Simulation summary

Q: What does PBEsol give for ilmenite-type MnGeO₃ in R3̄, no. 148 (-1.2% uniaxial strain along [0001])?
A: The net magnetization is 0.00 Bohr magnetons per atom.

Task: estimate the PBE+D3(BJ) result for VSnS4 in P-3m1 (+1% uniaxial strain along [1-100]).
Answer: net magnetization 0.17 Bohr magnetons per atom

Task: estimate the PBE result for orthorhombic WV₃O₈ in Cmmm, no. 65.
Answer: net magnetization 0.41 Bohr magnetons per atom

Task: estimate the PBEsol result for AgInFe2Te4 in I-42m (+1.5% biaxial strain in the (001) plane, other dimensions held).
Answer: net magnetization 0.00 Bohr magnetons per atom